Calculated properties

At the LAK on r2SCAN geometries level, Si3Ge (P-4m2) doped with indium to 1.9×10²⁰ cm⁻³ (1.56% of the germanium sites) (ordered alloy, periodic array of neutral dopants, at the undoped r2SCAN lattice, no spin-orbit coupling) (remark: not checked against measurements) shows an unfolded spectral weight at the Fermi wave vector k_F of 61 %, a relative In weight in the band's Fermi-surface states of 6.3 % and a contribution of the replaced host atom to the band at the Fermi surface before doping of 0.5 %.
At the r2SCAN level, In2O3 (Ia-3) at a substitutional Ti doping level of 1.9×10²¹/cm³ (6.25% of In positions) (periodic array of neutral dopants, site beside 6 O, at the undoped r2SCAN lattice, site symmetry 2, no spin-orbit coupling) (remark: not checked against measurements; another form is close in energy, and other methods may prefer it) shows an unfolded spectral weight at the Fermi wave vector k_F of 69 %, a relative Ti weight in the band's Fermi-surface states of 17 % and a contribution of the replaced host atom to the band at the Fermi surface before doping of 3.4 %.
According to r2SCAN, SnO2 (P42/mnm) with Ta on 6.25% of the Sn sites (1.7×10²¹ cm⁻³) (periodic array of neutral dopants, at the undoped r2SCAN lattice, no spin-orbit coupling) (remark: not checked against measurements) has an unfolded spectral weight at the Fermi wave vector k_F of 50 %, a relative Ta weight in the band's Fermi-surface states of 18 % and a contribution of the replaced host atom to the band at the Fermi surface before doping of 3.2 %.
According to TASK on r2SCAN geometries, In2O3 (Ia-3) with W on 6.25% of the In sites (1.9×10²¹ cm⁻³) (periodic array of neutral dopants, site beside 6 O, at the undoped r2SCAN lattice, site symmetry 2, no spin-orbit coupling) (remark: not checked against measurements; another form is close in energy, and other methods may prefer it) has an unfolded spectral weight at the Fermi wave vector k_F of 75 %, a relative W weight in the band's Fermi-surface states of 14 % and a contribution of the replaced host atom to the band at the Fermi surface before doping of 3.3 %.
At the LAK on r2SCAN geometries level, 3C-SiC (F-43m) with Bi on 0.926% of the C sites (4.5×10²⁰ cm⁻³) (periodic array of neutral dopants, at the undoped r2SCAN lattice, no spin-orbit coupling) (remark: not checked against measurements) shows an unfolded spectral weight at the Fermi wave vector k_F of 60 %, a relative Bi weight in the band's Fermi-surface states of 3.6 % and a contribution of the replaced host atom to the band at the Fermi surface before doping of 0.2 %.
According to r2SCAN, SiGe (F-43m) with a substitutional thallium concentration of 1.5×10²¹ cm⁻³ (6.25% of the germanium sublattice) (ordered alloy, periodic array of neutral dopants, at the undoped r2SCAN lattice, no spin-orbit coupling) (remark: not checked against measurements) has an unfolded spectral weight at the Fermi wave vector k_F of 66 %, a relative Tl weight in the band's Fermi-surface states of 11 % and a contribution of the replaced host atom to the band at the Fermi surface before doping of 3.7 %.
According to HSE06 on r2SCAN geometries, Si (Fd-3m) substitutionally doped with 1.5×10²¹ cm⁻³ Tl (3.12 at.%) (periodic array of neutral dopants, at the undoped r2SCAN lattice, no spin-orbit coupling) (remark: not checked against measurements) has an unfolded spectral weight at the Fermi wave vector k_F of 59 %, a relative Tl weight in the band's Fermi-surface states of 14 % and a contribution of the replaced host atom to the band at the Fermi surface before doping of 3.1 %.
At the TASK on r2SCAN geometries level, bulk GaAs (F-43m) in which 3.7% of the gallium sites are occupied by tin (impurity density 8.1×10²⁰ cm⁻³) (periodic array of neutral dopants, at the undoped r2SCAN lattice, no spin-orbit coupling) (remark: not checked against measurements) shows an unfolded spectral weight at the Fermi wave vector k_F of 64 %, a relative Sn weight in the band's Fermi-surface states of 15 % and a contribution of the replaced host atom to the band at the Fermi surface before doping of 2.3 %.
At the LAK on r2SCAN geometries level, 4H-SiC (space group P6₃mc) with 0.781% of the Si atoms replaced by Al (3.8×10²⁰ cm⁻³) (periodic array of neutral dopants, site beside 4 C (hexagonal), at the undoped r2SCAN lattice, site symmetry 3m, no spin-orbit coupling) (remark: not checked against measurements; another form is close in energy, and other methods may prefer it) shows an unfolded spectral weight at the Fermi wave vector k_F of 69 %, a relative Al weight in the band's Fermi-surface states of 2.0 % and a contribution of the replaced host atom to the band at the Fermi surface before doping of 0.2 %.
According to LAK on r2SCAN+rVV10 geometries, P-doped 2H-MoSe2 (P63/mmc) with 1.56% of Se sites substituted (5.0×10²⁰ cm⁻³) (bulk layered crystal, periodic array of neutral dopants, at the undoped r2SCAN+rVV10 lattice, no spin-orbit coupling) (remark: not checked against measurements) has an unfolded spectral weight at the Fermi wave vector k_F of 61 %, a relative P weight in the band's Fermi-surface states of 8.6 % and a contribution of the replaced host atom to the band at the Fermi surface before doping of 0.5 %.
At the r2SCAN level, zinc-doped P6₃mc GaN with 1.39% substitution on the gallium sublattice (6.1×10²⁰ dopant atoms/cm³) (periodic array of neutral dopants, at the undoped r2SCAN lattice, no spin-orbit coupling) (remark: not checked against measurements) shows an unfolded spectral weight at the Fermi wave vector k_F of 61 %, a relative Zn weight in the band's Fermi-surface states of 5.6 % and a contribution of the replaced host atom to the band at the Fermi surface before doping of 0.3 %.
According to LAK on r2SCAN geometries, c-Ge (Fd-3m) at a substitutional P doping level of 3.4×10²⁰ cm⁻³ (atomic fraction 0.781%) (periodic array of neutral dopants, at the undoped r2SCAN lattice, no spin-orbit coupling, conduction band edge taken at L) (remark: not checked against measurements) has an unfolded spectral weight at the Fermi wave vector k_F of 63 %, a relative P weight in the band's Fermi-surface states of 6.3 % and a contribution of the replaced host atom to the band at the Fermi surface before doping of 0.8 %.
According to LAK on r2SCAN geometries, Si (Fd-3m) with Tl on 1.56% of the Si sites (7.7×10²⁰ cm⁻³) (periodic array of neutral dopants, at the undoped r2SCAN lattice, no spin-orbit coupling) (remark: not checked against measurements) has an unfolded spectral weight at the Fermi wave vector k_F of 60 %, a relative Tl weight in the band's Fermi-surface states of 14 % and a contribution of the replaced host atom to the band at the Fermi surface before doping of 1.6 %.
According to TASK on r2SCAN geometries, SnO2 (P42/mnm) with H on 2.08% of the O sites (1.1×10²¹ cm⁻³) (periodic array of neutral dopants, at the undoped r2SCAN lattice, no spin-orbit coupling) (remark: not checked against measurements) has an unfolded spectral weight at the Fermi wave vector k_F of 69 %, a relative H weight in the band's Fermi-surface states of 0.7 % and a contribution of the replaced host atom to the band at the Fermi surface before doping of 0.9 %.
According to TASK on r2SCAN geometries, ZnO (P63mc) with H on 6.25% of the O sites (2.6×10²¹ cm⁻³) (periodic array of neutral dopants, at the undoped r2SCAN lattice, site symmetry 3m, no spin-orbit coupling) (remark: not checked against measurements; another form is close in energy, and other methods may prefer it) has an unfolded spectral weight at the Fermi wave vector k_F of 57 %, a relative H weight in the band's Fermi-surface states of 2.2 % and a contribution of the replaced host atom to the band at the Fermi surface before doping of 3.6 %.